First-principles data

Na2HfI6 (space group R-3) | HSE06+D3 | computed lowest direct band-gap energy E_dir 3.203 eV